First-principles data

- PbCuO2 in Imma, no. 74: r²SCAN+U bulk modulus B0 95 GPa
- Re4OsC in P-3m1: r²SCAN bulk modulus B0 411 GPa
- LiCr4GaC2 in Pmma: r²SCAN bulk modulus B0 111 GPa
- CeCuSe2 in P2_1/c, no. 14: r²SCAN bulk modulus B0 64 GPa
- PaIr3B2 in P6/mmm, no. 191: r²SCAN bulk modulus B0 286 GPa
- Cr5VO10 in P1, no. 1: r²SCAN+U bulk modulus B0 209 GPa
- Fe2AlVO6 in R3: r²SCAN+U bulk modulus B0 227 GPa
- Na3FeF6 (sodium hexafluoroferrate) in P2_1/c, no. 14: r²SCAN bulk modulus B0 53 GPa
- Zn3(PO4)2 (zinc phosphate) in P2_1/c, no. 14: r²SCAN bulk modulus B0 92 GPa
- ScRhP in Pnma, no. 62: r²SCAN bulk modulus B0 175 GPa
- HfTi4N in C2/c: r²SCAN bulk modulus B0 141 GPa
- Li2TcCl6 in P-31m, no. 162: r²SCAN bulk modulus B0 31 GPa
- BaMn2BiAs in I4mm, no. 107: r²SCAN bulk modulus B0 43 GPa
- WNiP in P-62m, no. 189: r²SCAN bulk modulus B0 272 GPa
- ThMnAlGe in Cmcm, no. 63: r²SCAN bulk modulus B0 93 GPa
- Sb2TeS2O14 in C2/m, no. 12: r²SCAN+rVV10 bulk modulus B0 44 GPa